DFT results

PtHf3S3Se5 in P3m1, no. 156 by MACE-MPA-0+D3(BJ) (machine-learned potential) → E_form -1.3 eV per atom
BiCuCs2Br6 in P4/mmm, no. 123 by WC → E_form -1.3 eV per atom
ordered NiS0.5Te0.5 in P-6m2, no. 187 by SevenNet-l3i5 (machine-learned potential) → E_form -0.2 eV per atom
CuBe3O4 in Amm2, no. 38 by r2SCAN (remark: doubtful: it includes the strain energy of another functional's geometry) → E_form -2.3 eV per atom
Ni4Ru4Ge3Si5 in Pm, no. 6 by RPBE (remark: doubtful: it includes the strain energy of another functional's geometry) → E_form -0.4 eV per atom
y-yttrium disilicate by MACE-MPA-0+D3(BJ) (machine-learned potential) → E_form -3.4 eV per atom
CaZnPt2F12 in P-1 by r2SCAN (remark: doubtful: it includes the strain energy of another functional's geometry) → E_form -2.2 eV per atom
Ir3Ti3GeSi2 in P-6, no. 174 by PBEsol → E_form -0.9 eV per atom